Computed values

Compound  Symmetry  Case  Theory  Remark  Result
ordered Mg0.2Zn0.8Te  I-4, #82  -  r2SCAN  -  cell volume per atom 29.6 A^3/atom
Cu4Cs4Te3Se  Cm, #8  -1.5% axial strain in the [100] direction  PBEsol+D3  -  computed lowest direct bandgap 1.602 eV
LiInS2 (lithium indium sulfide)  P-3m1, #164  -  SevenNet-0 (machine-learned potential)  -  Hill shear modulus 15.25 GPa; polycrystalline Young's modulus (Hill) 40.66 GPa; elastic constant C11 89.55 GPa; elastic constant C12 44.80 GPa; elastic constant C13 11.35 GPa; elastic constant C33 65.93 GPa
GaIn2AlS2Se4  P1, #1  -  PET-OMat-S (machine-learned potential)  -  Hill shear modulus 14.41 GPa; polycrystalline Young's modulus (Hill) 35.26 GPa; max. Γ phonon freq. (computed cell) 463.1 cm-1; excess enthalpy over a mechanical mixture of Cc InGaSSe2 and Cc AlInSSe2 0.305 meV atom⁻¹; Hill-averaged Poisson ratio 0.224; longitudinal sound velocity v_l (polycrystalline) 3.086 km/s
Pt2TiS3Se3  P3m1, #156  -  HSE06+D3(BJ)  doubtful: it includes the strain energy of another functional's geometry  formation energy per atom -0.76 eV/atom
Pb6HgTe7  I4/mmm  -  PBEsol  -  lowest zone-center optical phonon frequency (negative if imaginary) -31.00 cm-1
AlZr2Mg  I4/mmm, #139  -  r²SCAN+SOC  -  formation energy per atom -0.21 eV/atom
GaAl3PAs2Sb  P1, #1  -  PBEsol  -  theoretical Vickers hardness (H_v, empirical model) 5.800 GPa; longitudinal sound velocity v_l (polycrystalline) 5.491 km/s; shear sound speed (polycrystalline) 3.102 km/s; Debye temperature from elastic constants 358.3 K
AlGa2SbTe3  Cm, #8  same cell size and shape as Ga2AlAsTe3  PBEsol0  -  computed energy gap 1.46 eV
rock-salt cadmium selenide  -  biaxially strained by -2% in the (001) plane  PBEsol  -  resistivity–mean free path product in the basal plane 34.75 10⁻¹⁶ Ω m²; ρ_0λ along c 108.8 10⁻¹⁶ Ω m²; strain energy per atom 7.731 meV atom⁻¹; average of the two in-plane principal stresses (tension taken as positive) -3.052 GPa
Zn2MgSe2Te  Cm, #8  -  LDA  -  computed lowest direct bandgap 1.212 eV
ZnMg5O6  P-3m1, #164  (0001) biaxial strain, ε_∥ = +2.25%, ε_⊥ = 0  r2SCAN  -  mean nearest-neighbor separation 2.131 Å; shortest Zn nearest-neighbour distance 2.161 Å; maximum first-shell bond length around zinc 2.161 Å
ordered CaI0.5Cl1.5  Cm, #8  -  r²SCAN+rVV10  -  cell volume per atom 31.5 A^3/atom
Sc2La2Ge2N  I4/mmm, #139  -  HSE06  -  lowest zone-center optical phonon frequency (negative if imaginary) 91.95 cm-1
Sc2Ge2S7  C2/m, #12  -  PBEsol  -  computed energy gap 0.34 eV
NaK3C4N4  Fmm2, #42  -  r2SCAN  -  average bond length from K to its 8 closest atoms 3.049 Å
ZrSc4Mg  P4/mmm, #123  -  HSE12s  -  computed energy gap 0.00 eV
Te2P2S  R-3m  -  HSE06+D3  -  density ρ 5.138 g/cm3; mean nearest-neighbor separation 2.615 Å; lattice parameter a 3.721 Å; unit cell dimension c 28.24 Å; mean P-site bond distance (CN = 6) 2.621 Å
LiInTe2 (lithium indium telluride)  P-3m1, #164  -  MACE-MPA-0 (machine-learned potential)  -  lowest zone-center optical phonon frequency (negative if imaginary) 71.18 cm-1
InScS3  P21/m, #11  -  PET-MAD-S 1.6+D3(BJ) (machine-learned potential)  -  formation energy per atom -1.54 eV/atom
ordered Ta0.5Nb0.5W  Fm-3m, #225  -  r2SCAN  -  DOS near E_F (about ±0.2 eV) 0.704 states/eV per atom; average Fermi velocity 6.938 10⁵ m/s
AlGa2BP4  Amm2, #38  -  HSE06  -  computed lowest direct bandgap 1.683 eV
CdZn3Te4  Pm  -  PBEsol  -  formation energy per atom -0.38 eV/atom
Mn3Al2Hf  P4/mmm, #123  -  r²SCAN+rVV10  -  formation energy per atom -0.25 eV/atom
In3GaN3As  P3m1, #156  -  HSE06  -  computed energy gap 0.00 eV
CaSr2O3  P-3m1, #164  biaxially strained by +0.5% in the (0001) plane  rigid-ion Morse (force field)  -  cell volume per atom 15.9 A^3/atom
CdMgK2As2  P-4m2, #115  -  WC  -  formation energy per atom -0.56 eV/atom
Al2Ga3As3P2  Cm, #8  under +1.5% shear between [001] and [010]  r2SCAN  -  computed lowest direct bandgap 1.789 eV
PdNiMg2  Fm-3m, #225  -  LDA  -  formation energy per atom -0.42 eV/atom
WV3Si2C2  P3m1, #156  same cell size and shape as V3WAl2C2  PBEsol  doubtful  phonon contribution to the c-axis resistivity at 300 K 129.9 micro-ohm cm
ZrOSe  P4/nmm  on the lattice of ZrOS  WC  -  computed energy gap 0.22 eV
WGe2 (tungsten digermanide)  I4/mmm, #139  -  LDA  -  cell volume per atom 14.6 A^3/atom